First-principles data

formula & symmetry & case & functional & remark & result & experimental value \\
\hline
monoclinic Hf₂Se₃ & Cc & P incorporated on the Se sublattice (site 3 of 6), 1 in 24 & BEEF-vdW & doubtful: it includes the strain energy of another functional's geometry & substitution energy 0.17 eV & - \\
BaMgAsF & - & (100) film, about 11 Å thick (on the ordered crystal's own axes), with Sb for the outermost As & HSE06 & - & computed band gap 1.26 eV & - \\
ZrVO4 & P2/c & neutral Zr vacancy, 24-atom cell & r2SCAN & - & net spin moment of the cell 0.000 μB; largest spin moment on one atom 0.000 μB & - \\
VSn2 & P6222 & (0001) surface, 4.9 Å film & HSE06 & doubtful: it includes the strain energy of another functional's geometry & surface energy 0.47 J/m² & - \\
TiAl7 & Fm-3m & neutral Al-on-Ti antisite, 32-atom cell, Al-rich & PBEsol & - & formation energy 0.12 eV & - \\
trigonal SrRhO₆I & P312 & - & MACE-MPA-0 (machine-learned potential) & - & formation energy -1.38 eV per atom & - \\
rhombohedral Au₇Ag₆ & R3̄m & (101̄1)-oriented surface, 4.6 Å film & HSE06 & - & computed band gap 0.00 eV & - \\
cubic MnTiF₆ & Fm3̄m & (001)-oriented surface, 7.9 Å film & PBEsol+SOC & doubtful: it includes the strain energy of another functional's geometry & surface energy 0.24 J/m² & - \\
tetragonal CaAg₂SnS₄ & I4̄2m & - & MACE-MPA-0+D3(BJ) (machine-learned potential) & doubtful: it relaxed to a cell whose proportions differ from the given one's by over 8% & formation energy -0.75 eV per atom & - \\
monoclinic MgSb₂F₈ & C2/m & sheet, 2 layers & r2SCAN+D3(BJ) & - & cleavage energy 0.36 J/m² & - \\
tetragonal Mg₂YPt₉ & P4/mmm & In incorporated on the Mg sublattice, 1 in 4 & TM & - & density of states within about 0.4 eV of the Fermi level 0.736 states/eV per atom & - \\
Pd₈Te & - & (110) film, about 12 Å thick, with Pt for the outermost Pd & HSE06 & - & computed band gap 0.00 eV & - \\
tetragonal Hf₂Zr₂Ir₂CoNi & P4̄m2 & - & r2SCAN+rVV10 & doubtful: it includes the strain energy of another functional's geometry & energy of mixing from HfZrIrCo and HfZrIrNi in the F-43m structure 2.721 meV/atom & - \\
tetragonal ordered Hf₁.₅Ti₀.₅CrIr & I4mm & - & PBEsol+DMFT & - & largest lasting moment of a d shell in the paramagnet 0.842 μB; largest instantaneous moment of a d shell 2.156 μB; mass enhancement of the quasiparticles 1.526 & - \\
triclinic In₄Ga₃As₂Sb₅ & P1 & neutral antisite Sb on the Ga sublattice (next to 3 As and 3 Sb), 28-atom cell, from the pure elements & PET-OMAD-S (machine-learned potential) & - & formation energy 0.11 eV & - \\
rock-salt AgCl & - & Te incorporated on the Cl sublattice, 3.7% Te & LDA & doubtful & net spin moment of the cell 0.922 μB; largest spin moment on one atom 0.131 μB & - \\
triclinic Bi₄YIn₃O₁₂ & P1 & - & PBEsol & doubtful & hole mass (harmonic mean over directions) 2.513 m_e & - \\
tetragonal Sc₅MnCu₄ & P4/mmm & (101)-oriented surface, 12.5 Å film & EV93 & - & work function 3.09 eV & - \\
tetragonal MgAu₅Bi & P4/mmm & neutral antisite Au on the Bi sublattice, 28-atom cell, from the pure elements & OFR2 & doubtful: it includes the strain energy of another functional's geometry & formation energy 0.54 eV & - \\
orthorhombic IrSbS & Pca2₁ & (010)-oriented surface, 6.0 Å film & HSE06 & - & computed smallest direct gap 0.843 eV & - \\
rhombohedral YOCl & R3̄m & S incorporated on the Cl sublattice, 1 in 8 & HSE06+D3(BJ) & doubtful: differences from other cells or methods may come from unequal k-meshes, smearings or other settings & largest spin moment on one atom 0.731 μB & - \\
MgCdZn2Te4 & I-4 & neutral Cd-on-Zn antisite (site 1 of 2), 40-atom cell, from the pure elements & r2SCAN & - & formation energy 0.02 eV & - \\
AlB2-type HfB₂ & - & - & r2SCAN+SOC & doubtful: it includes the strain energy of another functional's geometry & formation energy -1.07 eV per atom & formation enthalpy = -80 kcal/mol (298 K) \\
trigonal ZrSn₄S₂Se₈ & P3m1 & neutral vacancy on the Se sublattice (site 1 of 8), 45-atom cell, from the pure elements & PET-MAD-S 1.6 (machine-learned potential) & doubtful: it includes the strain energy of another functional's geometry & formation energy 1.29 eV & - \\
monoclinic Cs₂BaCdHgS₄ & Cm & - & AM05 & doubtful: it includes the strain energy of another functional's geometry & formation energy -1.04 eV per atom & - \\
rhombohedral Hf₄TiV₂N₇ & R3m & Nb incorporated on the Hf sublattice (site 4 of 4), 25% Nb & PBEsol & not the ground state; doubtful & lattice constant a 3.075 Å; lattice constant c 52.06 Å; mean distance from the doped site to its 6 nearest neighbours 2.207 Å; change in volume per atom -1.352 % & - \\
Y3Co2 & - & (0001) film, about 12 Å thick, with La for the outermost Y & HSE06 & - & computed band gap 0.00 eV & - \\
AgAlS2 & Pna21 & (100) surface, 6.6 Å film & HSE06 & - & electron affinity 3.05 eV & - \\
cubic ZnIn₇ & Fm3̄m & Ni incorporated on the Zn sublattice, 1 in 4 & HSE06 & doubtful & substitution energy 0.48 eV & - \\
monoclinic MgZn₅O₆ & C2/m & (100)-oriented surface, 19.1 Å film & HSE06 & - & ionization potential 5.85 eV & - \\
trirutile-type NiTa₂O₆ & - & Ag incorporated on the Ta sublattice, 12.5% Ag & r2SCAN & - & net spin moment of the cell 7.999 μB; largest spin moment on one atom 1.731 μB & - \\
trigonal La₁₀ZnAgPb₆ & P3̄1m & - & r2SCAN+SOC & - & formation energy -0.71 eV per atom & - \\